Calculated properties

Q: What does r2SCAN give for a Zn atom (bonded to 4 O; 3.67 Å from the defect) at an O vacancy holding one H (charge -1; as H on metal; the missing O was bonded to 1 In, 1 Ga and 2 Zn; nearest metals Zn at 1.9 Å, Ga at 1.9 Å, In at 2.3 Å, Zn at 2.4 Å and Ga at 3.5 Å) in amorphous InGaZnO4 of low density (5.53 g/cm³) (remark: not checked against measurements; a learned potential made the glass; it may ionize in a larger cell; metals trap two of the electrons, and in HSE06 such forms are almost never as stable as charge +1; without the cell's charged background, about 0.2 eV higher per unit of positive charge; with the core hole its sign may differ)?
A: The initial-state contribution to the Zn 1s binding energy shift from the average over Zn atoms in the defect-free film is 0.17 eV and the Zn 1s binding energy shift in the initial-state approximation, relative to the same atom without the defect is 0.29 eV.

Q: What does r2SCAN give for a Zn atom (bonded to 3 O and 1 H; to 4 O without the defect; 2.25 Å from the defect) at an O vacancy holding two H (charge 0; as two H on metals; the missing O was bonded to 2 In, 1 Ga and 1 Zn; nearest metals In at 1.8 Å, Ga at 2.1 Å, Zn at 2.4 Å, In at 2.4 Å and In at 3.4 Å) in amorphous In-Ga-Zn oxide (In:Ga:Zn = 2:3:1) (remark: not checked against measurements; a learned potential made the glass; with the core hole its sign may differ)?
A: The initial-state contribution to the Zn 1s binding energy shift from the average over Zn atoms in the defect-free film is 0.62 eV and the Zn 1s binding energy shift in the initial-state approximation, relative to the same atom without the defect is 0.34 eV.

Q: What does r2SCAN give for a Zn atom (bonded to 4 O; 2.49 Å from the defect) at interstitial H (charge -1; as H on metal; nearest metals In at 1.9 Å, In at 2.0 Å, Zn at 2.5 Å, Ga at 2.7 Å and Zn at 3.1 Å) in amorphous multicomponent oxide with In, Ga and Zn cations in a mole ratio of 2:2:1 (remark: not checked against measurements; a learned potential made the glass; usually not the lowest form at this charge; includes a lasting rearrangement of the glass; without the cell's charged background, about 0.2 eV higher per unit of positive charge; with the core hole its sign may differ)?
A: The initial-state contribution to the Zn 1s binding energy shift from the average over Zn atoms in the defect-free film is 0.04 eV and the Zn 1s binding energy shift in the initial-state approximation, relative to the same atom without the defect is 0.25 eV.

Q: What does r2SCAN give for a Zn atom (bonded to 4 O; 3.51 Å from the defect) at an O vacancy (charge +2; the missing O was bonded to 2 Ga and 1 Zn; nearest metals Ga at 1.8 Å, Zn at 2.0 Å, Ga at 2.7 Å, Zn at 3.0 Å and Zn at 3.5 Å) in amorphous multicomponent oxide with In, Ga and Zn cations in a mole ratio of 1:3:6 (remark: not checked against measurements; a learned potential made the glass; includes a lasting rearrangement of the glass; without the cell's charged background, about 0.2 eV higher per unit of positive charge; with the core hole its sign may differ)?
A: The initial-state contribution to the Zn 1s binding energy shift from the average over Zn atoms in the defect-free film is 0.25 eV and the Zn 1s binding energy shift in the initial-state approximation, relative to the same atom without the defect is 0.07 eV.